| Formula | Theory | Remark | Theoretical Tauc gap [eV] |
|---|---|---|---|
| a-Ge44Sb21S23Se12 | r2SCAN with HSE06's shift | a learned potential made the glass; this method failed a lab check: Tauc gap, between like materials | 0.555 |